alpha-elemental tin, under 0.5 GPa by LDA (remark: doubtful) → enthalpy relative to the Pm-3m structure -10.86 meV/atom
NaTaO3 (P4/mbm), at 8 GPa by WC (remark: doubtful: it includes the strain energy of another functional's geometry) → enthalpy relative to the Pm-3m structure -34.01 meV/atom
barium metatitanate (#38), under 4 GPa by PW91 → enthalpy relative to the Pm-3m structure -5.69 meV/atom
cubic perovskite barium zirconium oxide, under a pressure of 8 GPa, starting symmetry R3m by rigid-ion Morse (force field) → enthalpy relative to the Pm-3m structure 0.00 meV/atom
lead hafnium oxide (#99), under 4 GPa by r2SCAN (remark: doubtful: it includes the strain energy of another functional's geometry) → enthalpy relative to the Pm-3m structure -27.27 meV/atom
AlS3Y (#167), under 2.5 GPa by r2SCAN → enthalpy relative to the Pm-3m structure -354.3 meV/atom
strontium tin oxide (#74), under 2.5 GPa by PBEsol → enthalpy relative to the Pm-3m structure -44.97 meV/atom
tellurium (#152), under 4 GPa by PBEsol (remark: doubtful) → enthalpy relative to the Pm-3m structure -14.21 meV/atom